Calculated properties

orthorhombic platinum nickel silicide (Pt5NiSi3) in No. 38 / PET-OMat-S (machine-learned potential) / bulk modulus B0: 192 GPa